Calculated properties

* (11-20)-oriented CoMn3V2Si2 surface (No. 160), slab thickness = 5.9 Å: PET-OMat-S (machine-learned potential) surface energy 2.46 J/m2
* (11-20)-oriented FeMn surface (No. 187), slab thickness = 6.1 Å: PBEsol (remark: doubtful) surface energy 3.53 J/m2
* (0001)-oriented CuAg8 surface (No. 162), slab thickness = 6.9 Å: r2SCAN surface energy 0.91 J/m2
* Al4PAs3 (P3m1), (11-20) surface, 7.9 Å film: r2SCAN+rVV10 surface energy 0.92 J/m2
* (100)-oriented RuY2F2 surface (No. 139), slab thickness = 3.5 Å: r2SCAN (remark: doubtful: it includes the strain energy of another functional's geometry) surface energy 1.15 J/m2
* (10-10)-oriented Ga3ZnY3Ge2 surface (No. 189), slab thickness = 6.1 Å: PET-OMAD-S (machine-learned potential) surface energy 1.06 J/m2
* TiTaMo4 (Cmmm), (010) surface, 4.8 Å film: EAM (force field) surface energy 2.46 J/m2
* Sc2NbZn (P4/mmm), (110) surface, 4.3 Å film: r2SCAN+SOC surface energy 1.30 J/m2